Compound, Case, Theory, Remark, Result
interstitial H in amorphous In-Ga-Mg oxide (In:Ga:Mg = 1:1:1), 154-atom sample no. 5, DD-PBE0 + transition-state theory with r2SCAN prefactors, "a learned potential made the glass; the activation energy is too high, to judge by measurements on In-Ga-Zn oxides", "Arrhenius Ea of defect diffusivity D, charge +1, 100–400 °C 1.99 eV; log10 of the Arrhenius prefactor of the diffusivity in cm²/s for charge +1 between 100 and 400 °C 0.3"
amorphous indium titanium oxide (In:Ti = 5:1 in atomic ratio) with interstitial hydrogen, "155-atom supercell, sample 1", HSE06 (relaxed in HSE06) + transition-state theory with r2SCAN prefactors, "a learned potential made the glass; the activation energy is too high, to judge by measurements on In-Ga-Zn oxides; the highest saddle's energy is only estimated", "Arrhenius Ea of defect diffusivity D, charge +1, 100–400 °C 1.31 eV; log10 of the Arrhenius prefactor of the diffusivity in cm²/s for charge +1 between 100 and 400 °C -0.9"
interstitial H in amorphous Sn-Zn oxide (Sn:Zn = 1:1), mean over samples, HISS + transition-state theory with r2SCAN prefactors, "a learned potential made the glass; the activation energy is too high, to judge by measurements on In-Ga-Zn oxides", "Arrhenius Ea of defect diffusivity D, charge +1, 100–400 °C 1.28 eV"
H_i in a-In-Sn-Zn-O (In:Sn:Zn = 4:1:1), "150-atom supercell, sample 3", HSE06 (relaxed in HSE06) + transition-state theory with r2SCAN prefactors, "a learned potential made the glass; the activation energy is too high, to judge by measurements on In-Ga-Zn oxides; the highest saddle's energy is only estimated", "Arrhenius Ea of defect diffusivity D, charge +1, 100–400 °C 1.25 eV; log10 of the Arrhenius prefactor of the diffusivity in cm²/s for charge +1 between 100 and 400 °C -0.7"
interstitial H in amorphous In-Ga-Zn oxide (In:Ga:Zn = 5:1:3), 168-atom sample no. 2, HISS + transition-state theory with r2SCAN prefactors, "a learned potential made the glass; the activation energy is too high, to judge by measurements", "Arrhenius Ea of defect diffusivity D, charge +1, 100–400 °C 1.54 eV; log10 of the Arrhenius prefactor of the diffusivity in cm²/s for charge +1 between 100 and 400 °C -0.9"
amorphous indium magnesium oxide (In:Mg = 5:1 in atomic ratio) with interstitial hydrogen, "145-atom supercell, sample 6", DD-PBE0 + transition-state theory with r2SCAN prefactors, "a learned potential made the glass; the activation energy is too high, to judge by measurements on In-Ga-Zn oxides", "Arrhenius Ea of defect diffusivity D, charge +1, 100–400 °C 1.53 eV; log10 of the Arrhenius prefactor of the diffusivity in cm²/s for charge +1 between 100 and 400 °C -1.2"
H_i in a-In-Al-Zn-O (In:Al:Zn = 3:1:2), mean value over samples, HSE06 + transition-state theory with r2SCAN prefactors, "a learned potential made the glass; the activation energy is too high, to judge by measurements on In-Ga-Zn oxides", "Arrhenius Ea of defect diffusivity D, charge +1, 100–400 °C 1.26 eV"